First-principles data

HSE06 gives an O atom (bonded to 1 Ga at 1.90 Å and 2 Hf at 2.01 to 2.05 Å; 0.7 Å into the amorphous HfO2 from the interface) in a stack of amorphous HfO2 on amorphous InGa3Zn2O8 (remark: one small model of the interface) an intrinsic-atomic-orbital (IAO) charge of O (ground state) of -0.75 e. PBEsol on HSE06 geometries gives a regular Si-Si bond (charge 0; 1.4 Å into the Si0.75Ge0.25 from the interface; nearest its centre are Si at 1.1 Å, Si at 1.1 Å and O at 2.2 Å) in a stack of SiO2 on Si0.75Ge0.25(001) strained to Si (remark: atoms' shifts narrowly missed their lab check; one small model of the interface; the alloy is an ordered stand-in; atoms move off their sites) an initial-state Si 2p binding-energy shift caused by the defect (one atom 1.1 Å from the defect's centre, the lower in value of 2 sorts there) of -0.43 eV, an initial-state Si 2p binding-energy shift caused by the defect (one atom 1.1 Å from the defect's centre, the higher in value of 2 sorts there) of 0.59 eV, an initial-state O 1s binding-energy shift caused by the defect (one atom 2.2 Å from the defect's centre) of 0.02 eV, an initial-state O 1s binding-energy shift caused by the defect (one atom 2.3 Å from the defect's centre, the lower in value of 2 sorts there) of 0.18 eV, an initial-state O 1s binding-energy shift caused by the defect (one atom 2.3 Å from the defect's centre, the higher in value of 2 sorts there) of 0.26 eV and an initial-state Ge 2p binding-energy shift caused by the defect (one atom 2.8 Å from the defect's centre) of 0.25 eV. DLPNO-CCSD(T)/CBS//B3LYP-D4 plus ωB97M-V/SMD solvation gives aqueous-phase Si–C scission by F⁻ in the Si(OH)3-CH2SiH3 cluster model of SiC or SiCO (associative attack at 1 molar etchant, with 3 more water molecules included explicitly) (remark: this method missed its lab check; in ωB97M-V/SMD it lies below a neighboring minimum, so is no barrier from that side) a Gibbs energy of the first transition state relative to the separated reactants (Si-F forms, 25 °C) of 47.7 kJ/mol. r²SCAN+rVV10 predicts that Sc/Nb co-doped orthorhombic Pbcn HfO2 with 3.12% Sc and 3.12% Nb on the cation sites (fully relaxed, single Hf30ScNbO64 SQS) has an effective coordination number of O of 2.9 and a mean bond length of O of 2.077 Å.